Simulation summary

Calculations on rhombohedral LaAlO3 (R-3c, no. 167) (biaxial ε∥ = +1%, (11-20) plane) with PBEsol yield a strain normal to the (11-20) plane of -0.775 %.
Calculations on cubic Sc3LaN (Pm-3m, no. 221) with LDA yield a density of states within about 0.2 eV of the Fermi level of 1.229 states/eV per atom.